DFT results

According to optPBE-vdW, PdRh (I4_1/amd, No. 141) has a formation energy from the elements of 0.1 eV/atom.
According to r2SCAN+D3(BJ), C8H7SbTe2 (P21) has a formation energy from the elements of 0.2 eV/atom.
At the r2SCAN+D3(BJ) level, ordered ZrSe0.25S1.25Te0.5 (P1, No. 1) shows a formation energy from the elements of -1.6 eV/atom.
At the vdW-DF3-opt2 level, AlKSTe (I2_12_12_1, No. 24) (remark: doubtful: it includes the strain energy of another functional's geometry) shows a formation energy from the elements of -1.1 eV/atom.
At the PBEsol level, Mn3Pd5 (P4/mmm) (spins ferromagnetic) shows a formation energy from the elements of -0.1 eV/atom.
According to PET-OMat-S (machine-learned potential), Pd6IrCr (P4/mmm, No. 123) has a formation energy from the elements of 0.1 eV/atom.
At the SOGGA level, Cu2AgSc2 (I4/mmm, No. 139) (remark: doubtful: it includes the strain energy of another functional's geometry) shows a formation energy from the elements of -0.2 eV/atom.
According to PET-OMat-S (machine-learned potential), Ir6Nb4Ta3 (R-3m, No. 166) has a formation energy from the elements of -0.5 eV/atom.
According to PET-OMAD-S (machine-learned potential), Hf3Sb4 (I4/mmm, No. 139) has a formation energy from the elements of -0.5 eV/atom.
At the LDA level, KInS2 (C2) (remark: doubtful: it includes the strain energy of another functional's geometry) shows a formation energy from the elements of -0.9 eV/atom.
According to LDA, CoNi4Ru2Si4 (P3m1) (remark: doubtful: it includes the strain energy of another functional's geometry) has a formation energy from the elements of -0.4 eV/atom.
At the LDA level, MoLi6O6 (R-3, No. 148) (remark: doubtful: it includes the strain energy of another functional's geometry) shows a formation energy from the elements of -2.4 eV/atom.
According to PET-OMat-S (machine-learned potential), Ag4PtSc5 (P4/mmm, No. 123) has a formation energy from the elements of -0.5 eV/atom.
According to HSE06, In2Ru8Sc5Hf (P2/m, No. 10) has a formation energy from the elements of -0.6 eV/atom.
At the SevenNet-l3i5 (machine-learned potential) level, TaCoCu4 (F-43m) shows a formation energy from the elements of 0.1 eV/atom.
At the PBEsol level, Zn2NiIr2OsTa2 (C2, No. 5) shows a formation energy from the elements of -0.4 eV/atom.
At the r2SCAN+D3(BJ) level, Ti2SnSe6 (C2/m, No. 12) shows a formation energy from the elements of -1.0 eV/atom.
According to r2SCAN+D3(BJ), GeGaPSe (P3m1, No. 156) has a formation energy from the elements of -0.3 eV/atom.
According to PBEsol+D3(BJ), C3H9ClSn (P2_1/m, No. 11) (remark: doubtful: it includes the strain energy of another functional's geometry) has a formation energy from the elements of -0.2 eV/atom.
At the PET-OMat-S (machine-learned potential) level, Mn2Fe3Pd2 (I4mm) shows a formation energy from the elements of 0.0 eV/atom.
According to AM05, MoNbO5 (P4/nmm, No. 129) has a formation energy from the elements of -2.3 eV/atom.
According to rev-vdW-DF2, Nb3TeSe (Cmcm) has a formation energy from the elements of -0.5 eV/atom.
At the PBEsol level, C7H8O2S (P-1, No. 2) (remark: doubtful: it includes the strain energy of another functional's geometry) shows a formation energy from the elements of -0.2 eV/atom.
At the PBEsol level, MnPt5Zn4 (P4/mmm) shows a formation energy from the elements of -0.5 eV/atom.
According to PET-MAD-S 1.6 (machine-learned potential), MgAl2Nb6C3 (Cc) has a formation energy from the elements of -0.5 eV/atom.
At the PET-OMat-S (machine-learned potential) level, Ti2NbSn (P42/mmc) shows a formation energy from the elements of -0.3 eV/atom.
At the r2SCAN+D3(BJ) level, C24H15F6O8BiS8 (P-1, No. 2) shows a formation energy from the elements of -0.5 eV/atom.
At the PBEsol+D3(BJ) level, In6BSb7 (R3, No. 146) (remark: doubtful: it includes the strain energy of another functional's geometry) shows a formation energy from the elements of 0.1 eV/atom.
According to MACE-MPA-0 (machine-learned potential), Ni3PdCo (Imm2, No. 44) has a formation energy from the elements of 0.0 eV/atom.
According to r2SCAN+rVV10, InScN2 (P-3m1) has a formation energy from the elements of -1.1 eV/atom.
According to r2SCAN+D4, Sb4TeSe3Cl4 (P3m1, No. 156) has a formation energy from the elements of -0.6 eV/atom.
At the BEEF-vdW level, NbZrTiN2 (R3m, No. 160) (remark: doubtful: it includes the strain energy of another functional's geometry) shows a formation energy from the elements of -1.3 eV/atom.